First-principles data

Al2B2N2AsP (space group P3m1), 3 + 3 superlattice by MACE-MPA-0 (machine-learned potential) => average volume per atom 12.2 Å³/atom